Crystal, Symmetry, Functional, CIELAB lightness L*, CIE a*, CIE 1976 b* coordinate, C* (CIELAB color)
Hf6Ru5Rh, Immm, r2SCAN, 74, 2, 4, 4